According to r2SCAN meta-GGA, non-crystalline hafnium scandium tantalum oxide (Sc/(Hf+Sc+Ta) = 0.14, Ta/(Hf+Sc+Ta) = 0.08) (remark: a learned potential made the glass) has a static dielectric constant of 21.321. At the r2SCAN meta-GGA level, non-crystalline SiZrON (29.1 at.% Si, 6 at.% Zr, 54.5 at.% O and 10.4 at.% N) (remark: a learned potential made the glass) shows a static dielectric constant of 6.178. According to r2SCAN meta-GGA, non-crystalline Ge–Si–Te (20 at.% Ge, 31 at.% Si and 49 at.% Te) (remark: a learned potential made the glass) has a static dielectric constant of 16.140. According to r2SCAN meta-GGA, non-crystalline silicon germanium aluminum oxide (Ge/(Si+Ge+Al) = 0.16, Al/(Si+Ge+Al) = 0.14) (remark: a learned potential made the glass) has a static dielectric constant of 4.370. At the r2SCAN meta-GGA level, non-crystalline Ge–As–Te–Se (28 at.% Ge, 22 at.% As, 14 at.% Te and 36 at.% Se) (remark: a learned potential made the glass) shows a static dielectric constant of 13.843. According to r2SCAN meta-GGA, non-crystalline SiAlON (21.9 at.% Si, 18.6 at.% Al, 35.1 at.% O and 24.4 at.% N) (remark: a learned potential made the glass) has a static dielectric constant of 7.155. At the r2SCAN meta-GGA level, amorphous Hf84Si16 oxynitride with 33% N (remark: a learned potential made the glass) shows a static dielectric constant of 19.042. According to r2SCAN meta-GGA, non-crystalline titanium lanthanum niobium oxide (La/(Ti+La+Nb) = 0.13, Nb/(Ti+La+Nb) = 0.08) (remark: a learned potential made the glass) has a static dielectric constant of 32.048. At the r2SCAN meta-GGA level, amorphous Ta92Zr8 oxide (remark: a learned potential made the glass) shows a static dielectric constant of 19.132. According to r2SCAN meta-GGA, amorphous Si92Ba8 oxynitride with 66% N (remark: a learned potential made the glass) has a static dielectric constant of 7.784. According to r2SCAN meta-GGA, non-crystalline indium tin zirconium oxide (Sn/(In+Sn+Zr) = 0.39, Zr/(In+Sn+Zr) = 0.2) (remark: a learned potential made the glass) has a static dielectric constant of 16.608. According to r2SCAN meta-GGA, amorphous Si82Al11B7 oxynitride with 10% N (remark: a learned potential made the glass) has a static dielectric constant of 4.553. At the r2SCAN meta-GGA level, non-crystalline Ge–Si–Se (7 at.% Ge, 10 at.% Si and 83 at.% Se) (remark: a learned potential made the glass) shows a static dielectric constant of 6.929. At the r2SCAN meta-GGA level, amorphous Sb24As21Ge16Se39 (remark: a learned potential made the glass) shows a static dielectric constant of 18.950. According to r2SCAN meta-GGA, non-crystalline HfYAlON (21.1 at.% Hf, 11.6 at.% Y, 8.7 at.% Al, 31.1 at.% O and 27.6 at.% N) (remark: a learned potential made the glass) has a static dielectric constant of 21.081. According to r²SCAN+rVV10, non-crystalline Sb–Te–Se (15 at.% Sb, 10 at.% Te and 75 at.% Se) (remark: a learned potential made the glass) has a static dielectric constant of 24.1. At the r2SCAN meta-GGA level, non-crystalline silicon lanthanum phosphorus oxide (La/(Si+La+P) = 0.28, P/(Si+La+P) = 0.18) (remark: a learned potential made the glass) shows a static dielectric constant of 8.781. At the r2SCAN meta-GGA level, non-crystalline Ge–As–Se (46 at.% Ge, 18 at.% As and 36 at.% Se) (remark: a learned potential made the glass) shows a static dielectric constant of 19.567. According to r2SCAN meta-GGA, amorphous Al74Si26 oxide (remark: a learned potential made the glass) has a static dielectric constant of 6.946. According to r2SCAN meta-GGA, non-crystalline indium zinc gallium aluminum oxide (Zn/(In+Zn+Ga+Al) = 0.28, Ga/(In+Zn+Ga+Al) = 0.26, Al/(In+Zn+Ga+Al) = 0.18) (remark: a learned potential made the glass) has a static dielectric constant of 12.444. At the r2SCAN meta-GGA level, non-crystalline silicon calcium oxide (Ca/(Si+Ca) = 0.41) (remark: a learned potential made the glass) shows a static dielectric constant of 7.675. According to r2SCAN meta-GGA, amorphous La59Si41 oxide (remark: a learned potential made the glass) has a static dielectric constant of 16.395. According to r2SCAN meta-GGA, non-crystalline zinc gallium magnesium oxide (Ga/(Zn+Ga+Mg) = 0.26, Mg/(Zn+Ga+Mg) = 0.23) (remark: a learned potential made the glass) has a static dielectric constant of 10.984. At the r2SCAN meta-GGA level, non-crystalline Sn-Zn-O (cation ratio Sn:Zn = 51:49) (remark: a learned potential made the glass) shows a static dielectric constant of 13.559. According to r2SCAN meta-GGA, non-crystalline boron magnesium germanium oxide (Mg/(B+Mg+Ge) = 0.24, Ge/(B+Mg+Ge) = 0.17) (remark: a learned potential made the glass) has a static dielectric constant of 5.425. At the r2SCAN meta-GGA level, non-crystalline As–S (39 at.% As and 61 at.% S) (remark: a learned potential made the glass) shows a static dielectric constant of 8.197. At the r2SCAN meta-GGA level, non-crystalline titanium barium tantalum oxide (Ba/(Ti+Ba+Ta) = 0.24, Ta/(Ti+Ba+Ta) = 0.17) (remark: a learned potential made the glass) shows a static dielectric constant of 22.643. At the r2SCAN meta-GGA level, non-crystalline hafnium aluminum oxide (Al/(Hf+Al) = 0.41) (remark: a learned potential made the glass) shows a static dielectric constant of 17.254. According to r2SCAN meta-GGA, amorphous Si64Zn24Ti12 oxide (remark: a learned potential made the glass) has a static dielectric constant of 6.632. At the r2SCAN meta-GGA level, non-crystalline boron silicon oxide (Si/(B+Si) = 0.36) (remark: a learned potential made the glass) shows a static dielectric constant of 3.779. According to r2SCAN meta-GGA, non-crystalline aluminum silicon strontium oxide (Si/(Al+Si+Sr) = 0.17, Sr/(Al+Si+Sr) = 0.05) (remark: a learned potential made the glass) has a static dielectric constant of 7.958. According to r2SCAN meta-GGA, amorphous Hf51Si49 oxynitride with 20% N (remark: a learned potential made the glass) has a static dielectric constant of 11.813.